Task: estimate the PBEsol ΔSCF on r2SCAN geometries result for the Sn–P complex (Sn_In–P_In) in zincblende InP (charge +1, atom: P with 3 P at 2.24 Å, part of the defect) (remark: such values missed their lab check, which had only other elements; one k-point can split like atoms by about 0.3 eV).
Answer: P 2p XPS chemical shift relative to the defect-free host 1.70 eV